DFT results

Cu-Ni-In compound CuNi2In (Cmcm)
functional: TPSS
remark: doubtful: it includes the strain energy of another functional's geometry
formation energy per atom: -0.08 eV atom⁻¹

Fe-Pt-Pd compound Fe5Pt5Pd2 (C2/m)
functional: SevenNet-0 (machine-learned potential)
formation energy per atom: -0.11 eV atom⁻¹

Ca3Ni7Si2 (R-3m)
functional: DFT (r2SCAN)
formation energy per atom: -0.38 eV atom⁻¹

Rh-Ga compound RhGa4 (P-42_1c)
functional: rSCAN
remark: doubtful: it includes the strain energy of another functional's geometry
formation energy per atom: -0.32 eV atom⁻¹

Ba-Au-In compound Ba8AuIn2 (C2/m)
functional: vdW-DF2
remark: doubtful: it includes the strain energy of another functional's geometry
formation energy per atom: -0.39 eV atom⁻¹

Sr2Bi2O5 (Pnma)
functional: SevenNet-l3i5 (machine-learned potential)
formation energy per atom: -1.96 eV atom⁻¹

Mn-Ni compound Mn3Ni (P6_3/mmc)
functional: DFT-LDA
remark: doubtful: it includes the strain energy of another functional's geometry
formation energy per atom: -0.11 eV atom⁻¹

zirconium titanium germanide (ZrTiGe) (P-62m)
functional: DFT (r2SCAN)
formation energy per atom: -0.83 eV atom⁻¹

Ba2Cu2BiS5 (C2/m)
functional: DFT (PBEsol)
formation energy per atom: -1.08 eV atom⁻¹

AgCuGa2Se4 (I-4)
functional: hybrid DFT (HSE06)
formation energy per atom: -0.60 eV atom⁻¹

Ga6N3P2As (C222)
functional: rVV10
remark: doubtful: it includes the strain energy of another functional's geometry
formation energy per atom: -0.25 eV atom⁻¹

LaWO4 (C2/c)
functional: DFT (PBEsol)
formation energy per atom: -2.75 eV atom⁻¹

V2Pd3Au3 (Fmmm)
functional: SevenNet-0 (machine-learned potential)
formation energy per atom: -0.12 eV atom⁻¹

thallium indium gallium carbide (Tl3In3Ga2C6) (Pm)
functional: OFR2
remark: doubtful: it includes the strain energy of another functional's geometry
formation energy per atom: 1.02 eV atom⁻¹

Y5CuTe4 (I4/m)
functional: r²SCAN+SOC
remark: doubtful: it includes the strain energy of another functional's geometry
formation energy per atom: -1.30 eV atom⁻¹

Ta-Pt compound TaPt8 (I4/mmm)
functional: DFT-LDA
remark: doubtful: it includes the strain energy of another functional's geometry
formation energy per atom: -0.43 eV atom⁻¹